{"compound": "cluster of 5 Mo atoms on the bare (010) surface of α-MoO3", "system": "energetically preferred flat adsorption geometry", "method": "r2SCAN+rVV10", "Bader charge transfer from the cluster to the support (positive when the cluster loses electrons) [e]": 6.41, "Σm_Hirshfeld over the cluster atoms (spin only) [μ_B]": 1.0}